r²SCAN gives Zr2CoNi6 (space group C2/m) a shear modulus of elasticity of 75.6 GPa, an E-modulus of 200 GPa, a lateral contraction ratio ν of 0.32, a ρ of 8.62 g/cm³, a bulk modulus under hydrostatic loading of 188 GPa and a universal anisotropic index of 0.52.
r²SCAN gives Au₄Ag₂Sb (space group I4/mmm, No. 139) a calculated electronic band gap of 0.00 eV.
GW (G₀W₀@r2SCAN) predicts that hafnium zirconate (space group P4/nbm, No. 125) has a calculated Eg (direct) of 5.96 eV, a QP weight at the VBM of 0.78, a quasi-particle pole strength at the conduction band bottom of 0.82, a calculated band gap with SOC of 5.87 eV and a calculated direct band gap with SOC of 5.94 eV.
r2SCAN+U+rVV10 gives MnTeF2 (space group R-3m) an absorption cross section per unit volume of a small sphere in water from 400 to 700 nm of 28 μm²/μm³ and an absorption cross section per unit volume of a small sphere in water from 700 to 1350 nm of 0.74 μm²/μm³.
r2SCAN+rVV10 predicts that NpSc₃K₃S₈ (space group R3̄m, No. 166) has a NN Sc–S separation of 2.61 Å, a NN Np–S separation of 2.69 Å and a NN K–S separation of 3.16 Å.
r²SCAN gives antiperovskite InCo₃N a mean Bader basin volume V_Bader of Co of 10.8 Å^3, a mean Bader basin volume V_Bader of In of 15.3 Å^3 and a mean Bader basin volume V_Bader of N of 8.2 Å^3.
r²SCAN gives FeHf₃C (space group Cmcm, No. 63) a NN Hf–C separation of 2.28 Å and a NN Hf–Fe separation of 2.66 Å.
r2SCAN+rVV10 predicts that C4H6AgN3O5 (space group Pnma) has a shear modulus of elasticity of 5.5 GPa, an E-modulus of 15.4 GPa, a lateral contraction ratio ν of 0.40, a ρ of 2.60 g/cm³, a bulk modulus under hydrostatic loading of 25.7 GPa and a universal anisotropic index of 1.8.